rhombohedral Al3VO6 in R3, rhombohedral; hybrid DFT (HSE06); ΔEf: -3.0 eV/atom